Calculated properties

With r²SCAN, we obtain for a (111)-oriented surface of lutetium nickelate perovskite [P21/c] (terminated by 3 O, with O beneath) a direction-averaged surface stress (tensile positive) of 1.9 N/m.